Formula & Symmetry & System & Theory & Result \\
\hline
α-Al2O3 & R-3c & C on O's site, charge 0, spin 1, about C2 symmetry, nucleus: Al with 5 O at 1.86 to 1.99 Å and 1 C at 1.94 Å, 1.94 Å from the atom with the most spin, mean of 2 alike & HSE06 & quadrupole coupling eQVzz/h of ²⁷Al -10.5 MHz; field-gradient asymmetry η 0.25; net spin on the atom (in its Voronoi cell) 0.032 electrons; net s spin on the atom (in its PAW sphere) 0.001 electrons; net p spin on the atom (in its PAW sphere) 0.007 electrons; net d spin on the atom (in its PAW sphere) 0.009 electrons \\
wurtzite AlN & P63mc & C on N's site next to a vacancy of N, charge +3, spin 1/2, about Cs symmetry, nucleus: Al with 4 N at 1.88 to 1.92 Å, 4.82 Å from the atom with the most spin, mean of 2 alike & r2SCAN on HSE06 geometries & quadrupole coupling eQVzz/h of ²⁷Al 2.38 MHz; net spin on the atom (in its Voronoi cell) 0.006 electrons \\